| Compound | Space group | System | Theory | Remark | Isotropic ²⁷Al HFCC [MHz] | b(²⁷Al) = (A∥ − A_iso)/2 [MHz] |
|---|---|---|---|---|---|---|
| alpha-Al2O3 | R-3c | Mo on Al's site, charge +1, spin 1, about C1 symmetry, nucleus: Al with 6 O at 1.85 to 1.98 Å, 3.55 Å from the atom with the most spin, mean of 2 alike | PBEsol on HSE06 geometries | the isotropic part lacks core polarization | 7.05 | 0.77 |
| wurtzite AlN | P63mc | C on N's site next to Y on Al's site, charge 0, spin 1/2, about C3v symmetry, nucleus: Al with 4 N at 1.88 to 1.89 Å, 4.19 Å from the atom with the most spin, mean of 6 alike | PBEsol on HSE06 geometries | the isotropic part lacks core polarization | 1.14 | 0.62 |